First-principles data

Within DFT-HSE06, the Ba-Cd compound BaCd (Pmma) is found to have a bulk modulus of 19 GPa.
Within SevenNet-l3i5+D3(BJ) (machine-learned potential), the rubidium sodium gold antimonide RbNa2Au3Sb2 (R-3m) is found to have a bulk modulus of 30 GPa.